Compound & Case & Method & Remark & Anion switching displacement relative to the cations (mean) [Å] & Path-averaged dynamical charge of the anion [e] \\
\hline
polar orthorhombic (Pca21) Hf0.5Zr0.5O2 with Al on 6.25% of the cation sites and compensating vacancies on 1.56% of the O sites & (001) film at -1% biaxial strain, one quasi-random Hf15Zr15Al2O63 cell, uniform polarization reversal through the tetragonal structure & r²SCAN+rVV10 & the tetragonal structure is distorted & 0.494 & -2.00 \\
polar orthorhombic (Pca21) HfO2 with V on 3.12% of the cation sites and N on 1.56% of the anion sites & stress-free, one quasi-random Hf31VO63N cell, uniform polarization reversal with oxygen crossing the cation planes, through Pbcm & r²SCAN+rVV10 & - & 0.701 & -2.05 \\